Calculations on SrNi4O8 [R-3m] with r²SCAN+rVV10 yield a density of states within about 0.4 eV of the Fermi energy of 0.364 states/eV per atom, a DOS spin polarization near EF of 12.75 % and a largest on-site spin moment of 1.647 μB.